Simulation summary

formula	space group	case	method	remark	result
Ba2SrRuO6	Fm-3m	-	PBEsol+SOC	-	density of states within about 0.2 eV of the Fermi energy 0.528 states/eV per atom; largest local magnetic moment (spin contribution) 1.202 μ_B; magnitude of the largest atomic orbital magnetic moment 0.075 μ_B
C₂₃H₁₂F₃NO₆Te₄	P1̄	-	rVV10	without LO-TO splitting	highest Γ-point phonon frequency 3181 1/cm
ordered Cs₀.₅Rb₀.₅H	P4/mmm	-2.4% biaxial strain parallel to (110)	HSE06@PBE	-	calculated direct band gap 3.735 eV
PbPt₂Si₂	P6₃/mmc	-	HSE03+SOC	-	average volume per atom 18.3 Å³ per atom